Computed values

rVV10 run on C10H7Br2NO3S in P-1, no. 2 finished: hole effective mass (harmonic mean over directions) = 4.221 m₀
DFT-PBEsol run on La3CuHfSe7 in P63, no. 173 (remark: doubtful: it relaxed to a cell whose proportions differ from the given one's by over 8%) finished: hole effective mass (harmonic mean over directions) = 1.105 m₀
DFT (LDA) run on TaNbO5 in Pm, no. 6, biaxial ε∥ = +0.8%, (001) plane (remark: doubtful) finished: hole effective mass (harmonic mean over directions) = 2.069 m₀
DFT-r2SCAN run on ZnGa2SnO6 in R3, no. 146, +3% [11-20] uniaxial strain finished: hole effective mass (harmonic mean over directions) = 1.965 m₀, strain energy per atom = 7.108 meV per atom, σ (uniaxial, tension positive) = 7.226 GPa